Sc3BeAl3Si2 (space group P-62m)
functional: DFT (r2SCAN)
net moment: 0.00 μB per atom

HfTi₂NbGe (space group I4/mmm)
functional: DFT (r2SCAN)
net moment: 0.33 μB per atom

K₂CrMnAs₂ (space group Pccm)
functional: DFT (r2SCAN)
net moment: 0.00 μB per atom

KPt₂Zn₂ (space group I4/mmm)
functional: DFT (r2SCAN)
net moment: 0.00 μB per atom

KAg₂Bi (space group Cmmm)
functional: DFT (r2SCAN)
net moment: 0.00 μB per atom

ramsdellite-type TiO₂
functional: hybrid DFT (HSE06)
net moment: 0.00 μB per atom

RbCdBrCl₂ (space group Imma)
functional: DFT (r2SCAN)
net moment: 0.00 μB per atom

LaNi₂In₂ (space group I4/mmm)
functional: DFT (r2SCAN)
net moment: 0.00 μB per atom

RhZnGa₂ (space group P4₂/mnm)
functional: DFT (r2SCAN)
net moment: 0.00 μB per atom

Pb₂O(TeO₃) (space group C2/m)
functional: DFT (PBE)
net moment: 0.00 μB per atom

Ti₂CoCu₃Al₂ (space group Pn3̄m)
functional: DFT (PBE)
net moment: 0.00 μB per atom

LiAlS2 (space group Pna21)
functional: PBE0
net moment: 0.00 μB per atom

NiCu3Sb2 (space group P-4m2)
functional: DFT (r2SCAN)
net moment: 0.00 μB per atom

U₅O₁₃ (space group Pmmm)
functional: r2SCAN+U
net moment: 0.00 μB per atom

KIrCl2F4 (space group C2/c)
functional: DFT (r2SCAN)
net moment: 0.00 μB per atom

BaCuH₃ (space group P6₃mc)
functional: DFT (r2SCAN)
net moment: 0.00 μB per atom

Zn2NBr (space group Ima2)
functional: hybrid DFT (HSE06)
net moment: 0.00 μB per atom

GeCl₄ (space group I4̄3m)
functional: DFT (r2SCAN)
net moment: 0.00 μB per atom

AcCrO3 (space group Pm-3m)
functional: r2SCAN+U
net moment: 0.00 μB per atom

Pb2Mn3O8 (space group C2/m)
functional: r2SCAN+U
net moment: 0.69 μB per atom

Ti₃NbCo₂ (space group Fmm2)
functional: DFT (PBE)
net moment: 0.00 μB per atom

BaCrO₃Cl₂ (space group P1)
functional: r2SCAN+rVV10
net moment: 0.00 μB per atom

Fe₃Al₃O₆(BO₃)₂ (space group P2₁/m)
functional: DFT (r2SCAN)
net moment: 0.00 μB per atom

Li₁₃Co₆RuO₂₀ (space group Cm)
functional: r2SCAN+U
remark: the magnetic order is undecided
net moment: 0.00 μB per atom

FePdCu (space group P3m1)
functional: DFT (r2SCAN)
net moment: 1.15 μB per atom

FeCrSiO5 (space group C2/c)
functional: PBE+U
net moment: 0.00 μB per atom

Cs₂LiScCl₆ (space group P3̄m1)
functional: r2SCAN+rVV10
net moment: 0.00 μB per atom

H₃Si₂BO₄ (space group I4₁)
functional: DFT (PBE)
net moment: 0.00 μB per atom

LuCo₃Ge₂ (space group P6/mmm)
functional: DFT (PBE)
net moment: 0.00 μB per atom

MoO2(OH) (space group Cmc21)
functional: rev-vdW-DF2
net moment: 0.00 μB per atom

Pb₆Te₅I₂ (space group C2/m)
functional: DFT (PBEsol)
net moment: 0.00 μB per atom

NaSbSe₂ (space group Fdd2)
functional: DFT (r2SCAN)
net moment: 0.00 μB per atom